Task: estimate the r2SCAN result for an O atom (bonded to 1 In and 2 Zn; 2.91 Å from the defect) at an O vacancy (charge 0; the missing O was bonded to 1 In, 1 Ga and 1 Zn; nearest metals In at 1.6 Å, Ga at 1.7 Å, Zn at 2.2 Å, Zn at 3.0 Å and Ga at 3.6 Å) in amorphous-phase InGaZnO4 (remark: not checked against measurements; a learned potential made the glass; with the core hole its sign may differ).
Answer: initial-state contribution to the O 1s binding energy shift from the average over O atoms in the defect-free film -0.20 eV and initial-state O 1s core-level binding energy shift relative to the same atom in the defect-free structure 0.12 eV